Simulation summary

According to HSE06+D3(BJ), a neutral Zr vacancy defect (Vac<sub>Zr</sub>) (next to 3 S and 3 Se) in Zr<sub>2</sub>Sn<sub>3</sub>S<sub>5</sub>Se<sub>5</sub> [P3m1] (45-atom cell, chemical potentials of the pure elements) (remark: doubtful: it includes the strain energy of another functional's geometry) has a formation energy of 7.3 eV.
At the r2SCAN level, a neutral Sn vacancy in Ba2CaSnTe4 [P2/m] (32-atom cell, from the pure elements) shows a formation energy of 2.3 eV.
At the PBEsol level, a neutral Zr interstitial in Hf4ZrS10 [P-3m1] (60-atom cell, from the pure elements) (remark: doubtful: it includes the strain energy of another functional's geometry) shows a formation energy of -1.7 eV.
According to PBEsol, a neutral Mg vacancy defect (Vac<sub>Mg</sub>) in MgPtPdAg [Pmmm] (32-atom cell, chemical potentials of the pure elements) has a formation energy of 3.4 eV.
At the PBEsol level, neutral antisite Zn on the Sr sublattice (Zn<sub>Sr</sub>) in SrZnOTe [P6<sub>3</sub>mc] (32-atom cell, chemical potentials of the pure elements) shows a formation energy of 4.2 eV.
According to LDA, a neutral Ni vacancy defect (Vac<sub>Ni</sub>) (5-fold site) in Ni<sub>2</sub>HfGe<sub>2</sub> [P4/nmm] (40-atom cell, chemical potentials of the pure elements) (remark: doubtful: it includes the strain energy of another functional's geometry) has a formation energy of 1.4 eV.
According to r2SCAN, a neutral Sr vacancy defect (Vac<sub>Sr</sub>) (next to 12 Rh and 4 Sr) in Sr<sub>3</sub>CaRh<sub>8</sub> [Cm] (36-atom cell, chemical potentials of the pure elements) has a formation energy of 2.7 eV.
At the OFR2 level, a neutral Pt vacancy defect (Vac<sub>Pt</sub>) in PtIn<sub>6</sub> [P4/mmm] (in the platinum-rich limit, using a cell of 28 atoms) (remark: doubtful: it includes the strain energy of another functional's geometry) shows a formation energy of 1.4 eV.
At the r²SCAN+SOC level, a neutral Zr vacancy defect (Vac<sub>Zr</sub>) (15-fold site) in Zr<sub>3</sub>AlO [Cmcm] (30-atom cell, chemical potentials of the pure elements) shows a formation energy of 2.7 eV.
According to HSE06, a neutral S vacancy defect (Vac<sub>S</sub>) (next to 1 Hf and 2 Re) in HfRe<sub>3</sub>S<sub>4</sub>Te<sub>4</sub> [R3m] (24-atom cell, chemical potentials of the pure elements) (remark: doubtful: it includes the strain energy of another functional's geometry) has a formation energy of 3.8 eV.
According to SCAN+rVV10, a neutral As interstitial in SrRhAs [P63/mmc] (24-atom cell, from the pure elements) (remark: doubtful: it includes the strain energy of another functional's geometry) has a formation energy of 0.3 eV.
At the MS-B86bl level, a neutral Pd vacancy defect (Vac<sub>Pd</sub>) in Y<sub>2</sub>Pd<sub>2</sub>Ga<sub>3</sub> [C2/m] (28-atom cell, chemical potentials of the pure elements) (remark: doubtful: it includes the strain energy of another functional's geometry) shows a formation energy of 2.2 eV.
At the r2SCAN level, neutral antisite Ca on the Cu sublattice (Ca<sub>Cu</sub>) in CaMg<sub>2</sub>Cu<sub>2</sub> [I4/mmm] (25-atom cell, chemical potentials of the pure elements) shows a formation energy of 1.6 eV.
At the vdW-DF2 level, neutral interstitial B (B<sub>i</sub>) in Cu<sub>2</sub>In [Fd-3m] (in the indium-rich limit, using a cell of 24 atoms) (remark: doubtful: it includes the strain energy of another functional's geometry) shows a formation energy of 3.7 eV.
According to vdW-DF2, a neutral Ta self-interstitial (Ta<sub>i</sub>) in TaNb<sub>2</sub>MoS<sub>8</sub> [Cm] (24-atom cell, chemical potentials of the pure elements) (remark: doubtful: it includes the strain energy of another functional's geometry) has a formation energy of -1.5 eV.
According to PBEsol, a neutral Bi vacancy in HfTiBi [Pnma] (24-atom cell, from the pure elements) has a formation energy of 2.2 eV.
According to LDA, a neutral Ti vacancy defect (Vac<sub>Ti</sub>) (site 1 of 3) in Ti<sub>5</sub>N<sub>2</sub> [P-1] (in the nitrogen-rich limit, using a cell of 28 atoms) (remark: doubtful: it includes the strain energy of another functional's geometry) has a formation energy of 2.2 eV.
According to r2SCAN, neutral antisite Ag on the Pd sublattice (Ag<sub>Pd</sub>) in ZrPdAg [P6<sub>3</sub>/mmc] (36-atom cell, chemical potentials of the pure elements) (remark: doubtful: the cell's symmetry or starting geometry may have kept it from a lower structure) has a formation energy of 1.4 eV.
According to HSE06, a neutral H vacancy defect (Vac<sub>H</sub>) in Cs<sub>2</sub>NaScH<sub>6</sub> [Fm-3m] (40-atom cell, chemical potentials of the pure elements) has a formation energy of 1.3 eV.
According to optB86b-vdW, a neutral Ta vacancy in TaMo2CN2 [P-6m2] (24-atom cell, from the pure elements) (remark: doubtful: it includes the strain energy of another functional's geometry) has a formation energy of 2.7 eV.
At the PBEsol level, a neutral Ag self-interstitial (Ag<sub>i</sub>) in BaSr<sub>2</sub>Ag<sub>6</sub> [P6/mmm] (27-atom cell, chemical potentials of the pure elements) shows a formation energy of 0.5 eV.
At the HSE06 level, a neutral Pt vacancy defect (Vac<sub>Pt</sub>) in RuPt [P4/nmm] (in the ruthenium-rich limit, using a cell of 36 atoms) (remark: doubtful: it includes the strain energy of another functional's geometry) shows a formation energy of 2.0 eV.
At the r2SCAN level, a neutral P vacancy defect (Vac<sub>P</sub>) (site 2 of 4) in GaAl<sub>5</sub>P<sub>6</sub> [R3] (48-atom cell, chemical potentials of the pure elements) shows a formation energy of 4.8 eV.
According to LDA, a neutral I vacancy defect (Vac<sub>I</sub>) (site 2 of 2) in a sheet of zirconium(II) iodide (in the iodine-rich limit, using a cell of 36 atoms) (remark: doubtful: it includes the strain energy of another functional's geometry) has a formation energy of 4.0 eV.